Computed values

rhombohedral Sc3ZrO [R3m] was studied in r²SCAN, where its formation energy per atom equals -1.2 eV atom⁻¹.
Within r²SCAN+rVV10, double perovskite Ba2MgMoO6 is found to have a formation energy per atom of -3.0 eV atom⁻¹.
Cu2In2TeS3 [C2] was studied in r²SCAN, where its formation energy per atom equals -0.5 eV atom⁻¹.
Within r²SCAN+U, monoclinic FeIn3Ti2O10 [P21] is found to have a formation energy per atom of -2.4 eV atom⁻¹.